triclinic Ga15 Os1 Se40 (No. 1) by r²SCAN+rVV10 -> D_calc 5.10 g/cm3, energy above the lowest-energy combination of other phases 65 meV atom⁻¹, atomization energy per atom 3.31 eV per atom
rhombohedral Br2 La2 N1 (10-17) (No. 166) by r²SCAN+rVV10 -> surface formation energy 0.3 J m⁻²
orthorhombic La1 P2 Pd5 (100) (No. 71) by DFT (r2SCAN) -> surface formation energy 1.2 J m⁻²
chalcopyrite BeSnAs2 (112) by DFT (r2SCAN) (remark: may be polar) -> surface formation energy 0.9 J m⁻²
trigonal Ag6 In1 Sr2 (No. 164) by revTPSS -> magnetic moment per atom 0.0 μB/atom
Ba3W2O9 (R-3c) by hybrid DFT (HSE06) (remark: without LO-TO splitting) -> top zone-centre optical mode 889 cm^-1
tetragonal Pt5 Ta1 Ti2 (112) (No. 123), slab: large by RPBE -> OH adsorption energy (RPBE) -1.612 eV
rhombohedral Ba2 Cu1 Pd1 (0001) (No. 160) by DFT (r2SCAN) -> surface formation energy 0.2 J m⁻²
CdIn4Sb4S (Cm) by hybrid DFT (HSE06) -> calculated VBM–CBM gap 0.5 eV
tetragonal Al2 W1 Zn1 (No. 129) by DFT (PBEsol) -> G 110 GPa, Young modulus 268 GPa
XA-type Fe2CoSi (110) by the study of adsorption in BEEF-vdW (on RPBE's structures) -> Bayesian error estimate σ for the adsorption energy of oxygen (BEEF-vdW) 0.20 eV, Bayesian error estimate σ for the adsorption energy of carbon (BEEF-vdW) 0.35 eV, BEEF-vdW ensemble uncertainty in the adsorption energy difference between C and O 0.37 eV
cubic Ac1 Sr1 Tl2 (No. 225) by DFT (r2SCAN) -> mean atomic volume 34 Å^3/atom
orthorhombic Co2 Lu3 Si3 (010) (No. 63) by DFT (r2SCAN) -> surface formation energy 1.3 J m⁻²
orthorhombic Au2 Ba1 In2 (No. 62) by DFT (r2SCAN) -> D_calc 9.63 g/cm3, energy above the lowest-energy combination of other phases -17 meV atom⁻¹, atomization energy per atom 3.39 eV per atom, N(EF) 0.55 per eV per atom
orthorhombic Pd5 Sr2 Zn4 (No. 69) by DFT (r2SCAN) -> mean atomic volume 19 Å^3/atom
CdAlBiTe (R3m) by DFT (r2SCAN) -> D_calc 5.89 g/cm3, energy above the lowest-energy combination of other phases 2 meV atom⁻¹, atomization energy per atom 2.59 eV per atom
triclinic Ag16 Cu8 P7 Rh1 Se32 (No. 1) by hybrid DFT (HSE06) -> calculated VBM–CBM gap 1.1 eV
monoclinic B4 Ga8 O18 (No. 8) by hybrid DFT (HSE06) -> calculated VBM–CBM gap 4.8 eV [measured: B4 Ga8 O18 (C2/m): band gap 4.46 eV (powder, hydrothermal synthesis)]
hexagonal Hg3 Th1 (10-10) (No. 194) by DFT (r2SCAN) -> work function φ 4.0 eV
orthorhombic O3 Ti1 Tl2 (No. 62) by DD-r²SCANH with spin-orbit coupling -> smallest vertical gap relative to the band gap Eg, both from DD-r2SCANH 0.13 eV
cubic Os1 Tc1 Zr2 (No. 225) by DFT (r2SCAN) -> magnetic moment per atom 0.0 μB/atom
monoclinic C6 Hf1 Nb5 (No. 12), Al_i by DFT (r2SCAN) -> binding energy of a single interstitial Al atom -6.00 eV, voltage for inserting one aluminum atom -2.00 V, excess volume of the cell with one added Al atom over the pristine cell 19.9 Å³, ΔM_tot of the cell on adding one Al atom 0.00 Bohr magnetons
skutterudite iridium triantimonide, H_i by the study of a defect (r²SCAN+rVV10, against HSE06's band edges) -> defect formation enthalpy at mid-gap EF under the growth conditions most favourable to the defect 1.45 eV
rhombohedral Cu3 S1 Se3 Ta1 (No. 160) by DFT (r2SCAN) -> r2SCAN electronic dielectric constant 6.40
monoclinic Mn1 Mo2 S4 (No. 12) by r²SCAN+rVV10 -> formation energy from the elements -0.9 eV per atom
AgCuHgSnSe4 (I-4), (102) surface by DFT (r2SCAN) -> surface formation energy 0.4 J m⁻²
tetragonal Mn1 Ni5 P1 (No. 123) by DFT (r2SCAN) -> mean atomic volume 11 Å^3/atom
GaAl3O6 (R-3), interstitial F by DFT (r2SCAN) -> excess volume of the cell with one added F atom over the pristine cell 10.8 Å³, ΔM_tot of the cell on adding one F atom 1 Bohr magnetons
trigonal Mg5 Se1 Te4 (No. 156), As_Se by r²SCAN+rVV10, against HSE06's band edges -> acceptor charge transition level referenced to the VBM 1.02 eV, depth of the defect's deepest level from the nearer band edge 1.02 eV
orthorhombic S1 Zr2 (No. 58) by DFT (r2SCAN) -> magnetic moment per atom 0.0 μB/atom
tetragonal P1 Pt5 Zn1 (112) (No. 123) by DFT (r2SCAN) -> surface formation energy 1.6 J m⁻²
trigonal C2 Pt1 Rb2 (No. 164) by r²SCAN+rVV10 -> magnetic moment per atom 0.0 μB/atom